Computed values

According to PBEsol, cubic Fe (space group Im-3m, No. 229) (sheared along [11-1] on (123), cell otherwise free to relax) has a distance between the Fe-Fe neighbours that the load stretches most (at 0% shear strain) of 2.788 Å, a distance between the Fe-Fe neighbours that the load stretches most (at 1.4% shear strain) of 2.802 Å, a distance between the Fe-Fe neighbours that the load stretches most (at 3.5% shear strain) of 2.825 Å, a distance between the Fe-Fe neighbours that the load stretches most (at 7% shear strain) of 2.866 Å, a distance between the Fe-Fe neighbours that the load stretches most (at 10.5% shear strain) of 2.909 Å and a distance between the Fe-Fe neighbours that the load stretches most (at 14% shear strain) of 2.960 Å.